DFT results

| Formula | Symmetry | Case | Theory | Remark | Result |
|---|---|---|---|---|---|
| Ca<sub>2</sub>Ge (dicalcium germanide) | Fm-3m, cubic | Li replacing Ca | DD-RSH-CAM | - | (0/−1) acceptor level above the valence band 0.33 eV; (0/−1) acceptor level below the conduction band 0.77 eV |
| Cd<sub>4</sub>MgTe<sub>5</sub> | R3m, rhombohedral | Cd on the Te site, site 3a at 0 0 0.75 | DD-RSH-CAM | further charges may be stable | (+2/0) transition level above the valence band 1.31 eV; (+2/0) transition level below the conduction band 0.92 eV; (0/−1) acceptor level above the valence band 2.03 eV; (0/−1) acceptor level below the conduction band 0.21 eV |
| 1T-TiS2 | P-3m1 | interstitial S | DD-RSH-CAM | further charges may be stable | (+4/0) transition level above the valence band 0.38 eV; (+4/0) transition level below the conduction band 0.25 eV |
| Ga<sub>4</sub>LaNaS<sub>8</sub> | Fddd, orthorhombic | Mg replacing Ga, site 32h at 0.09 0.3 0.25 | hybrid DFT (HSE06) | further charges may be stable | (+1/−1) transition level above the valence band 0.45 eV; (+1/−1) transition level below the conduction band 2.77 eV |
| SiSeS | Cmmm, orthorhombic | F replacing S | r2SCAN+rVV10 with HSE06 band edges | - | (+1/0) donor level above the valence band 1.13 eV; (+1/0) donor level below the conduction band 1.91 eV; (0/−1) acceptor level above the valence band 1.52 eV; (0/−1) acceptor level below the conduction band 1.52 eV |
| CaY2O4 | Cmcm | O vacancy, site 4c at 0 0.47 0.25 | r2SCAN with HSE06 band edges | further charges may be stable | (+2/+1) double donor level above the valence band 3.01 eV; (+2/+1) double donor level below the conduction band 1.71 eV; (+1/0) donor level above the valence band 4.41 eV; (+1/0) donor level below the conduction band 0.31 eV |
| LaSbO<sub>4</sub> (lanthanum orthoantimonate) | P2<sub>1</sub>/c, monoclinic | F replacing O, site 4e at 0.09 0.12 0.33 | r2SCAN with HSE06 band edges | - | (+1/−1) transition level above the valence band 3.58 eV; (+1/−1) transition level below the conduction band 1.38 eV |
| Cu2GaAlSe2S2 | C2 | Si on Ga's site | hybrid DFT (HSE06) | further charges may be stable | (+1/−1) transition level above the valence band 1.97 eV; (+1/−1) transition level below the conduction band 0.20 eV |
| SnPtCa<sub>2</sub>O<sub>6</sub> | P2<sub>1</sub>/c, monoclinic | Er replacing Ca | r2SCAN with HSE06 band edges | further charges may be stable; 4f levels left out | (+1/0) donor level above the valence band 2.21 eV; (+1/0) donor level below the conduction band 0.55 eV |
| Ga<sub>2</sub>InN<sub>3</sub> | Cmc2<sub>1</sub>, orthorhombic | Ga interstitial | hybrid DFT (HSE06) | further charges may be stable | (+3/+1) transition level above the valence band 1.61 eV; (+3/+1) transition level below the conduction band 0.55 eV; (+1/0) donor level above the valence band 2.15 eV; (+1/0) donor level below the conduction band 0.02 eV |
| Mg3Nb2O8 | Cmce | interstitial H | r2SCAN with HSE06 band edges | - | (+1/0) donor level above the valence band 4.49 eV; (+1/0) donor level below the conduction band 1.62 eV; (0/−1) acceptor level above the valence band 4.55 eV; (0/−1) acceptor level below the conduction band 1.56 eV |
| zinc-blende carborundum | - | complex formed by C on the Si site and O replacing C | hybrid DFT (HSE06) | - | (+2/+1) double donor level above the valence band 1.31 eV; (+2/+1) double donor level below the conduction band 0.91 eV |